First-principles data

HSE06 run on trigonal InAl5As4P2 in #156, P = 6 GPa finished: lattice constant a = 3.916 Å, lattice constant c = 19.33 Å, density = 3.954 g/cm³, mean distance to the nearest neighbour = 2.380 Å, shortest distance from As to its first shell of neighbours = 2.398 Å, longest distance from As to its first shell of neighbours = 2.570 Å